First-principles data

formula & system & method & remark & N-Ga distance at the transition state (a bond that the reaction forms) [Å] & Si-F distance at the transition state (a bond that the reaction forms) [Å] & Si-N distance at the transition state (a bond that the reaction breaks) [Å] & F-Ga distance at the transition state (a bond that the reaction breaks, shorter of two) [Å] & F-Ga distance at the transition state (a bond that the reaction breaks, longer of two) [Å] & lower bound on the transition state's imaginary frequency [cm-1] \\
\hline
fluorinated β-Ga2O3(010), with 11.6 F per nm² & ligand transfer F* + Si(CH3)3(NMe2) → NMe2* + SiF(CH3)3, which hands NMe2 to a top Ga atom (originally bonded to 3 F and 2 O), 1.37 nm² cell & r²SCAN+rVV10 & the surface is metastable, as it has a lower form & 1.92 & 1.79 & 2.59 & 1.89 & 2.87 & 82 \\